First-principles data

A 2D sheet of CrOCl (Pmmn) (thickness of 3 layers) was studied in GGA-PBE, where its total magnetic moment per atom equals 1.00 Bohr magnetons per atom.